Calculated properties

crystal; symmetry; theory; real relative permittivity (n² − k²) at 633 nm; ε_2 at 633 nm
BaLaPd2Zn2; P-3m1, trigonal; r²SCAN; -8.1; 11
Sn4TeSe4; I4/m, tetragonal; r2SCAN+rVV10; 21; 16
Y6Ge3AsS2; C2/m, monoclinic; r²SCAN; 2.9; 8.8
Pd8SnSi2; C2/m, monoclinic; r²SCAN; -3.8; 18
WMo3; Cmmm; r²SCAN; 4.0; 31
CaIn5O8; F-43m, cubic; r²SCAN; 0.96; 1.2
Ba2SrTe2; P4/mbm; r2SCAN+rVV10; 3.0; 4.9
CaPt4Sn; F-43m, cubic; r²SCAN; 4.9; 32
CrAu8; I4/mmm, tetragonal; r²SCAN; -11; 9.1
Bi5Rh2O12; C2/m, monoclinic; r²SCAN; 4.8; 1.9
Y3CoAl3Si2; P-62m; r²SCAN; 13; 23
Zr2CSb; R-3m, rhombohedral; r²SCAN; 2.5; 17
Rh2CuSb; I4/mmm, tetragonal; r²SCAN; -1.7; 18
Sr2Ni4GeP3; P-4m2, tetragonal; r²SCAN; -4.4; 11
Ti5As3N; P63/mcm, hexagonal; r²SCAN; -0.95; 18
Sc4MgPtCu2; R-3m; r²SCAN; -2.5; 13